Calculated properties

| crystal | symmetry | system | theory | result |
|---|---|---|---|---|
| Ni2PtAgCu4 | Pmm2 | - | LDA | DOS within ~0.4 eV of EF 0.832 states/eV per atom |
| Co8NbTi3 | Cm, no. 8 | neutral Co-site vacancy (site 1 of 4), 36-atom supercell | r²SCAN+rVV10 | DOS within ~0.4 eV of EF 1.279 states/eV per atom |
| Ir2Lu5 | C2/c, no. 15 | - | PBEsol | DOS within ~0.4 eV of EF 0.849 states/eV per atom |
| Hf5ZnSb3 | P63/mcm | In substituting for Sb, 16.7% In | HSE06 | DOS within ~0.4 eV of EF 0.399 states/eV per atom |
| Rh3ScSi7 | R-3c, no. 167 | Si-site As (8-fold site), 1 of 28 replaced | r2SCAN | DOS within ~0.4 eV of EF 0.247 states/eV per atom |
| Ni7Cr | P-6m2, no. 187 | Ni-site Pd (site 3 of 3), 1 of 21 replaced | HISS | DOS within ~0.4 eV of EF 0.268 states/eV per atom; spin polarisation near the Fermi level 2.15 %; maximum local spin moment 3.542 μ_B |
| EuKSiS4 | P21/m, no. 11 | Si-site Ga, 1 of 4 replaced | PBEsol | DOS within ~0.4 eV of EF 1.237 states/eV per atom; spin polarisation near the Fermi level 96.46 %; maximum local spin moment 6.564 μ_B |
| AlGa2N2P | P3m1, no. 156 | - | LDA | DOS within ~0.4 eV of EF 0.098 states/eV per atom |